DFT results

| Crystal | Symmetry | Functional | Real part of the dielectric function at 633 nm | Absorptive part ε<sub>2</sub> of the complex permittivity for 633 nm light |
|---|---|---|---|---|
| Rh<sub>6</sub>Ce<sub>2</sub>H | Fm-3m, cubic | DFT (r2SCAN) | -9.2 | 19 |
| Fe<sub>4</sub>HfSb | F-43m, cubic | DFT (r2SCAN) | 5.9 | 28 |
| BiSnBa | Immm, orthorhombic | r²SCAN+rVV10 | 3.2 | 14 |
| Zn<sub>4</sub>Rh<sub>4</sub>Ba<sub>3</sub> | I-43m, cubic | DFT (r2SCAN) | -3.4 | 17 |
| Zn<sub>2</sub>Au<sub>8</sub>Si | Immm, orthorhombic | DFT (r2SCAN) | -15 | 14 |
| TlAgCa | P-6m2, hexagonal | DFT (r2SCAN) | -11 | 15 |
| BaCa5Ag6 | Cmmm | DFT (r2SCAN) | -2.2 | 9.4 |
| MnNbTa<sub>2</sub> | P4/mmm, tetragonal | DFT (r2SCAN) | 0.20 | 23 |